DFT results

RPBE//r²SCAN+rVV10 gives the etch step (*Ge)3GeF + H2O(g) + H2O(g) → (*Ge)3Ge(OH) + HF(g) + H2O(g) (H2O replacing F, with a second H2O as the proton's relay) on Ge(111) whose top-layer Ge atoms each carry one F (1.25 nm² supercell) (remark: r2SCAN+rVV10 missed its lab check on barriers) an activation barrier (from the adsorbed state) of 0.21 eV, a transition-state energy (relative to the separated reactants) of 0.02 eV, a reverse barrier (from the adsorbed products) of 0.17 eV and an overall barrier (largest rise from any state to a later one, desorption included) of 0.39 eV. HSE06-D3(BJ)//r²SCAN+rVV10 with a ωB97M-V cluster correction predicts that the reaction O-H* + SiH3(NiPr2) → O-SiH3* + HNiPr2 (first ligand exchange) on dried amorphous SiO2, with strained, exposed Si and 1.4 free OH per nm² (cell area 1.45 nm²) (remark: r2SCAN+rVV10 missed its lab check on barriers; a more strongly bound state lies off this path; may bind too strongly, as part of the slab is held; one patch of a glass that a learned potential made; the gas binds more strongly elsewhere, from where a barrier would be higher) has an activation barrier (from the adsorbed state) of 0.27 eV. RPBE//r²SCAN+rVV10 predicts that the etch step (*N)3Si(NH2) + HF(g) + HF(g) → (*N)3SiF + HF(g) + NH3(g) (HF replacing NH2, with a second HF as the proton's relay) on a-Si₃N₄ with 4.3 NH₂/nm² and 4.3 NH/nm² (at the Si atom initially coordinated to four N atoms at 1.72, 1.75, 1.77 and 1.77 Å, breaking the 1.72 Å bond, 1.16 nm² supercell) (remark: r2SCAN+rVV10 missed its lab check on barriers; a higher saddle may lie on the way; a proton is already shared or passed in the adsorbed state; its edge-sharing tetrahedra may be unusually reactive; one patch of a glass that a learned potential made; one site of one small amorphous model; the saddle covers only a later part of the step; the surface is metastable, as it has a lower form) has an activation barrier (from the adsorbed state) of 1.20 eV.